H_i in a-In-Ti-O (In:Ti = 5:1), site-averaged by DD-PBE0 (remark: a learned potential made the glass; not checked against measurements; in r2SCAN it would probably ionise first at some sites) → lowest barrier for a single H hop between metal atoms, charge state -1 0.67 eV
dissociation of adsorbed CH$_3$OH into CH$_3$O* and H* on Ru(0001) bearing 1.3 hexafluoroacetylacetonate per nm², 1.59 nm² cell, hfac: hexafluoroacetylacetonate by harmonic transition-state theory on optB88-vdW//rev-vdW-DF2 (remark: the same calculation in rev-vdW-DF2 missed its lab check on clean surfaces' barriers; the barrier may be too high, as the path starts above the reactants' lowest state; any barrier to entering the layer is left out) → decadic logarithm of the reactive sticking coefficient at 300 °C in the absence of blocking by the layer -1.3
the aqueous cleavage of the Si-N bond of Si(NH2)F2-N(SiH3)2 (a cluster model of silicon nitride) by HF2⁻ with NH4⁺, 3 further explicit waters, etchant at 1 mol/L, its parts already together, associative path by ωB97M-V/C-PCM//B3LYP-D4 (remark: this method missed its lab check; in ωB97M-V/SMD it lies below a neighboring minimum, so is no barrier from that side) → ΔG at 25 °C from the separated reactants to the first transition state (Si–F bond formation with hydrogen transfer) 38.1 kJ mol⁻¹, ΔG(TS4) vs. separated reactants (H transfer, 25 °C) -40.6 kJ mol⁻¹
alpha-gallium(III) nitride, Mn-Sc pair (Mn$_{Ga}$–Sc$_{Ga}$), charge -1, spin 5/2, about Cs symmetry, nucleus: Ga with 4 N at 1.91 to 1.97 Å, 3.17 Å from the atom with the most spin by PBEsol on HSE06 geometries → ⁶⁹Ga nuclear quadrupole coupling eQV_zz/h -11.7 MHz, N↑ − N↓ in the atom's Voronoi cell 0.011 electrons
CH$_3$CH(CH$_3$)OH(ads) → CH$_3$CH(CH$_2$)OH(ads) + H(ads) on Rh(111) at a CH$_2$CHCH$_2$ precoverage of 3.0 nm⁻², in-plane cell area 1.01 nm² by harmonic transition-state theory on r2SCAN+rVV10//rev-vdW-DF2 (remark: the same calculation in rev-vdW-DF2 missed its lab check on clean surfaces' barriers; any barrier to entering the layer is left out; the slab's lower magnetic state isn't used; may be too fast, as any rise to the separated fragments isn't counted) → decadic logarithm of the reactive sticking coefficient at 300 °C in the absence of blocking by the layer -2.8
reaction Mo(CH2CHCH2)Cp(CO)2* + H* → Mo(CH2CHCH2)(CO)2* + CpH* on Mo(321) by harmonic transition-state theory on r2SCAN+rVV10//rev-vdW-DF2 (remark: the same calculation in rev-vdW-DF2 missed its lab check on barriers; an adsorbate's ring lies on the surface, and has nearly left its metal; the barrier may be far too high, as the path may not begin at the reactant's lowest pose; only an estimate, as no saddle converged) → log10 of the forward rate constant in s⁻¹ at 200 °C, per site at unit coverages -1.0, log10 of the forward rate constant in s⁻¹ at 300 °C, per site at unit coverages 1.5, log10 of the forward rate constant in s⁻¹ at 400 °C, per site at unit coverages 3.3
hexagonal La2O3 (P-3m1), F on O's site next to N on O's site, charge -2, at a 6-fold site of O and a 4-fold site of O, C1 symmetry, local vibrational mode: the only one by HSE06 at r2SCAN's lattice (remark: its lab check passed, but had no case like this; may lie within the host's longitudinal optical band) → ω$_{harm}$ (70-site cell, 1 k-point) 613 1/cm
extra Mn atom in OSG (SiCOH) with a methyl group on every Si, q = 0, average of the lowest-energy sites of the cells by r2SCAN meta-GGA (remark: this method missed its lab check; the glass is a bond-switching model) → nearest-neighbor distance of Mn 1.69 angstrom
interstitial H in amorphous In-Sn-Zn-O with an In:Sn:Zn atomic ratio of 3:1:2, E$_F$ = E$_{CBM}$, μ = ½E(H$_2$) by DD-PBE0 (remark: a learned potential made the glass; the activation energy is too high, to judge by measurements on In-Ga-Zn oxides) → SD over samples of E$_f$,min + E$_m$,LR, q = +1 0.11 eV
amorphous InGaZnO_x (In/Ga/Zn molar ratio 3/2/1), O atom (bonded to 2 In and 2 Zn; 3.54 Å from the defect) at an O vacancy holding one H (charge +1; as H on metal; the missing O was bonded to 1 In, 2 Ga and 1 Zn; nearest metals Ga at 1.9 Å, In at 2.4 Å, Zn at 2.5 Å, Ga at 2.6 Å and Ga at 3.5 Å) by r2SCAN meta-GGA (remark: not checked against measurements; a learned potential made the glass; without the cell's charged background, about 0.2 eV higher per unit of positive charge; with the core hole its sign may differ) → initial-state chemical shift of the O 1s binding energy from its mean in the defect-free film -0.34 eV, O 1s binding energy shift in the initial-state approximation, relative to the same atom without the defect 0.09 eV
solid Ru(C8H10)(acac)2 (C8H10 has SMILES C1=CC2C=CC1CC2), molecular crystal, P21, Z = 8 (primitive cell) by rev-vdW-DF2 (remark: this method missed its lab check on differences between like compounds; this functional's sublimation energies depend on the pseudopotentials) → static-lattice sublimation energy 128.5 kJ mol⁻¹, latent heat of sublimation at 298 K, estimated by subtracting 2RT from the static energy 123.6 kJ mol⁻¹, crystal dissociation energy into unrelaxed monomers 135.4 kJ mol⁻¹, molecular relaxation energy (gas-phase minimum minus isolated molecule at its crystal geometry) -6.9 kJ mol⁻¹
amorphous In-Ga-Zn oxide (In:Ga:Zn = 3:1:1), O atom (bonded to 3 In; 2.97 Å from the defect) at an O vacancy holding one H (charge +1; as H on metal; the missing O was bonded to 1 In and 2 Ga; nearest metals Ga at 1.9 Å, Ga at 2.2 Å, In at 2.8 Å, In at 3.4 Å and In at 3.5 Å) by r2SCAN meta-GGA (remark: not checked against measurements; a learned potential made the glass; without the cell's charged background, about 0.2 eV higher per unit of positive charge; with the core hole its sign may differ) → initial-state chemical shift of the O 1s binding energy from its mean in the defect-free film -0.63 eV, O 1s binding energy shift in the initial-state approximation, relative to the same atom without the defect 0.04 eV
H-covered Al0.25Ga0.75N(0001), band of the Ga-H stretch of GaH bonded to three N (2 modes per cell) at the reacting site before the step H* + H* → H2(g) (at two neighbouring top atoms (Ga-H and Ga-H); with H on three top atoms in four), in-plane cell area of 1.0 nm² by r2SCAN+rVV10 → average bond length for the stretching mode 1.545 angstrom, axial component of the bond's Cartesian interatomic force constant 13.4 eV/Å²
alpha-aluminium oxide, Cl-Y pair (Cl$_{O}$–Y$_{Al}$), charge 0, spin 1/2, about C1 symmetry, nucleus: O with 4 Al at 1.86 to 1.99 Å, 3.13 Å from the atom with the most spin by PBEsol on HSE06 geometries (remark: this charge is never the stable one) → isotropic hyperfine interaction with the oxygen-17 nucleus -73.7 MHz, ¹⁷O anisotropic HFCC A$_{aniso}$ (A∥ = A$_{iso}$ + 2A_aniso) -1.32 MHz, ¹⁷O quadrupolar coupling constant C$_Q$ 1.73 MHz, N↑ − N↓ in the atom's Voronoi cell 0.036 electrons
amorphous InGaZnO_x (In/Ga/Zn molar ratio 2/1/3), 12 non-hydroxyl O atoms (those within 4 Å of the defect) at interstitial H (charge +1; as a hydroxyl; nearest metals In at 2.6 Å, Ga at 2.6 Å, In at 2.7 Å, In at 3.1 Å and In at 3.2 Å) by r2SCAN meta-GGA (remark: not checked against measurements; a learned potential made the glass; includes a lasting rearrangement of the glass; without the cell's charged background, about 0.2 eV higher per unit of positive charge) → average initial-state O 1s core-level binding energy shift relative to the same atoms in the defect-free structure -0.04 eV
ordered Hf$_{0.5}$Zr$_{0.5}$O$_2$ (Pc), Mg-H pair (Mg$_{Hf}$–H$_{i}$), polar orthorhombic phase, Hf and Zr in alternate (001) planes, charge 0, spin 1/2, about C1 symmetry, nucleus: H with 1 O at 0.98 Å, 1 Mg at 2.14 Å and 1 Zr at 2.54 Å, part of the defect, 2.98 Å from the atom with the most spin by DD-PBE0 on HSE06 geometries (remark: this charge is never the stable one) → isotropic ¹H HFCC a$_{iso}$ -0.25 MHz, electron–nuclear dipolar coupling A$_{dip}$ of ¹H (A∥ = A$_{iso}$ + 2A_dip) 2.30 MHz, N↑ − N↓ in the atom's Voronoi cell 0.000 electrons
Al/V co-doped orthorhombic Pbcn HfO$_2$ with 9.38% Al and 9.38% V on the cation sites, zero stress, one Hf$_{26}$Al$_3$V$_3$O$_{64}$ special quasirandom structure (SQS) by r2SCAN+rVV10 → average Bader charge per Al atom 2.60 e, average Bader charge per Hf atom 2.73 e, average Bader charge per V atom 2.38 e, average Bader charge per O atom -1.34 e
gaseous Nb(NtBu)(OH)2, name: (tert-butylimido)dihydroxoniobium by binary-encounter-Bethe (BEB) theory on G0W0 levels//ωB97X-D3(BJ) (remark: not checked against measurements) → total electron impact ionisation cross-section at 8 eV 0.102 Å², total electron impact ionisation cross-section at 10 eV 0.565 Å², total electron impact ionisation cross-section at 12 eV 1.38 Å², total electron impact ionisation cross-section at 15 eV 4.00 Å², total electron impact ionisation cross-section at 20 eV 9.18 Å², total electron impact ionisation cross-section at 30 eV 16.3 Å²
α-cristobalite SiO$_2$(101) surface with 4.9 single silanol groups per nm², gain peak (mostly the antisymmetric C-H stretch of CH3 bonded to O) in the infrared difference spectrum (after less before, reacting groups only, field normal to the surface, 20 cm-1 line width) of the step O-H* + Si(nPr)(OMe)3 → O-Si(OMe)3* + C3H8, in-plane cell area of 1.6 nm² by r2SCAN+rVV10 (remark: not checked against measurements; the product may have lower forms) → integrated absorption intensity A gained per cell, as for one IR line of equal height 23 km/mol
gaseous InCl2(OSiMe3), name: dichloro(trimethylsiloxo)indium by binary-encounter-Bethe (BEB) theory on G0W0 levels//ωB97X-D3(BJ) (remark: this method missed its lab check) → maximum total electron-impact ionization cross section 24.7 Å²
diamond (111) (H-terminated apart from the reacting site), reaction NH3(g) → NH2* + H* (dissociative adsorption) at two neighbouring top atoms (bare C and bare C), A = 0.88 nm² per surface cell by transition-state theory on rev-vdW-DF2//r2SCAN+rVV10 (remark: r2SCAN+rVV10 missed its lab check on barriers; a spin crossing wasn't calculated; a structure isn't fully relaxed; its electronic state is in doubt) → log10 of the rate in s⁻¹ per unoccupied site for gas-phase reactant at 1 Torr crossing the barrier at 700 °C 2.9, log10 of the rate in s⁻¹ per unoccupied site for gas-phase reactant at 1 Torr crossing the barrier at 900 °C 3.1, log10 of the rate in s⁻¹ per unoccupied site for gas-phase reactant at 1 Torr crossing the barrier at 1100 °C 3.3
a-InGaO (In:Ga = 1:5), Ga atom (bonded to 5 O at 1.87 to 2.18 Å), quenched structure 4, no defects by r2SCAN meta-GGA (remark: such values missed their lab check; a learned potential made the glass) → ⁷¹Ga quadrupole coupling C_Q (eQV_zz/h) -18.3 MHz, EFG tensor asymmetry 0.48
amorphous InGaZnO_x (In/Ga/Zn molar ratio 2/3/1), O atom (of a hydroxyl; neighbours Ga at 1.90 Å (which has 5 O), In at 2.22 Å (6 O), In at 2.54 Å (4 O); H at 0.977 Å; 0.98 Å from the defect) at interstitial H (charge -1; as a hydroxyl; nearest metals Ga at 2.3 Å, In at 2.7 Å, In at 2.8 Å, In at 3.1 Å and Ga at 3.2 Å) by HSE06 on r2SCAN geometries (remark: such values missed their lab check; a learned potential made the glass; it may ionize in a larger cell; metals trap two of the electrons, and in HSE06 such forms are almost never as stable as charge +1) → ¹⁷O QCC (C_Q) -6.18 MHz, EFG tensor asymmetry 0.58
amorphous Ga2O3, Ga atom (bonded to 4 O; 3.77 Å from the defect) at an O vacancy holding one H (charge -1; as H on metal; the missing O was bonded to 3 Ga; nearest metals Ga at 1.4 Å, Ga at 1.7 Å, Ga at 2.1 Å, Ga at 3.1 Å and Ga at 3.5 Å) by r2SCAN meta-GGA (remark: such values missed their lab check; a learned potential made the glass; metals trap two of the electrons) → ⁷¹Ga quadrupole coupling C_Q (eQV_zz/h) -20.0 MHz, EFG tensor asymmetry 0.11
diamond cubic silicon (Fd$\bar{3}$m), N-Sb pair (N$_{Si}$–Sb$_{Si}$), lowest-energy structure taken separately for each charge by r2SCAN meta-GGA → defect relaxation volume for q = 0 -11.0 Å³, dE_f/dε for biaxial strain in the (001) plane, tension positive, q = 0 84 meV/%, lowest slope of formation energy vs. tensile strain among defect orientations, uniaxial stress along [110], charge 0 -36 meV/%, maximum ∂E$_{form}$/∂ε over orientations, uniaxial tension along [110] with lateral relaxation, charge state 0 115 meV/%
additional O atom in a-Ti$_{47}$N$_{33}$O$_{20}$, saddle point that sets the percolation threshold energy in one cell, nearby Ti at 2.02, 2.02 and 2.28 Å, not ZPE-corrected by PBEsol on rescaled r2SCAN geometries (remark: not checked against measurements; a cell of the glass isn't fully settled; the settled glass's own saddles weren't calculated, which makes the barrier unsure; one hop may have a higher saddle; exchange with the host's own atoms wasn't searched, and may be easier; for H in metallic glasses such barriers are mostly above the measured ones; a learned potential made the glass) → permeability activation energy E$_Φ$ per atom referenced to ³O$_2$(g) -2.23 eV
amorphous InGaZnO_x (In/Ga/Zn molar ratio 2/1/2), O atom (bonded to 2 In, 1 Ga and 1 Zn; 2.77 Å from the defect) at an O vacancy with one H 2.9 Å away (charge -1; as H on metal; the missing O was bonded to 2 Ga and 1 Zn; the metals nearest to the vacant site are In at 2.1 Å, In at 2.1 Å, Zn at 2.2 Å, Zn at 3.3 Å and Ga at 3.4 Å) by HSE06 on r2SCAN geometries (remark: such values missed their lab check; a learned potential made the glass; it may ionize in a larger cell; metals trap two of the electrons, and in HSE06 such forms are almost never as stable as charge +1; includes a lasting rearrangement of the glass) → ¹⁷O QCC (C_Q) -2.90 MHz
amorphous InGaZnO_x (In/Ga/Zn molar ratio 5/1/3), In atom (bonded to 6 O; 3.49 Å from the defect) at an O vacancy (charge 0; the missing O was bonded to 1 In, 1 Ga and 1 Zn; nearest metals Ga at 1.4 Å, Zn at 1.6 Å, In at 2.1 Å, Zn at 3.3 Å and Zn at 3.4 Å) by HSE06 on r2SCAN geometries (remark: such values missed their lab check, which had only other elements; a learned potential made the glass) → ¹¹⁵In quadrupolar coupling constant C_Q 129 MHz
a-InZnO (In:Zn = 5:1), In atom (bonded to 6 O at 2.12 to 2.30 Å), quenched structure 6, no defects by r2SCAN meta-GGA (remark: such values missed their lab check, which had only other elements; a learned potential made the glass) → ¹¹⁵In quadrupolar coupling constant C_Q 122 MHz, EFG tensor asymmetry 0.82
gaseous ZnCl(Me-amd), name: chloro(N,N'-dimethylacetamidinato)zinc by binary-encounter-Bethe (BEB) theory on G0W0 levels//ωB97X-D3(BJ) (remark: not checked against measurements) → total electron impact ionisation cross-section at 70 eV 20.8 Å², total electron impact ionisation cross-section at 100 eV 20.6 Å², total electron impact ionisation cross-section at 200 eV 17.1 Å², total electron impact ionisation cross-section at 500 eV 10.5 Å², total electron impact ionisation cross-section at 1000 eV 6.56 Å²
a Ga vacancy near the interface of SiO2 on the polar faces of GaN, 3.9 Å into the GaN from interface 2, the N face, (000-1), of GaN against SiO2, at a site bonded to 4 N by HISS (remark: one site in one model; not converged with the cell's size; an unsure charge correction; the same calculation in HSE06 missed its lab check) → effective correlation energy U_eff at charge state -2 0.22 eV
a-GaZnO (Ga:Zn = 5:1), Ga atom (bonded to 5 O at 1.84 to 2.08 Å), quenched structure 7, no defects by r2SCAN meta-GGA (remark: such values missed their lab check; a learned potential made the glass) → ⁷¹Ga quadrupole coupling C_Q (eQV_zz/h) 22.5 MHz, EFG tensor asymmetry 0.65